First-principles data

We ran DFT-PBEsol on Pd2B [C2/m] (on the lattice of Ni2B) and found that its minimum optical phonon frequency ω_min at the Γ point (imaginary modes negative) is 232.5 1/cm.
When tetragonal Co5Al4Ge [P4/mmm] (+0.5% [001] uniaxial strain) is calculated with DFT-r2SCAN, the minimum optical phonon frequency ω_min at the Γ point (imaginary modes negative) is 92.83 1/cm.
We ran DFT-PBEsol on InGaPSb [Pmm2] (-1.5% uniaxial strain along [100]) and found that its minimum optical phonon frequency ω_min at the Γ point (imaginary modes negative) is 27.32 1/cm.
We ran DFT-r2SCAN on cubic CrIr3 [Pm-3m] and found that its minimum optical phonon frequency ω_min at the Γ point (imaginary modes negative) is 129.7 1/cm.
When Mn2RhB2 [Cmmm] is calculated with MACE-MPA-0 (machine-learned potential) (remark: doubtful: it relaxed to a cell whose proportions differ from the given one's by over 8%), the minimum optical phonon frequency ω_min at the Γ point (imaginary modes negative) is 174.5 1/cm.
We ran PET-MAD-S 1.6 (machine-learned potential) on L12 titanium trialuminide [Pm-3m] and found that its minimum optical phonon frequency ω_min at the Γ point (imaginary modes negative) is 275.6 1/cm.
When hexagonal Mo4C2SiGe [P-6m2] is calculated with DFT-HSE06, the minimum optical phonon frequency ω_min at the Γ point (imaginary modes negative) is 78.57 1/cm.
When triclinic TlIn3H4Se4 [P1] is calculated with rVV10, the minimum optical phonon frequency ω_min at the Γ point (imaginary modes negative) is 31.06 1/cm.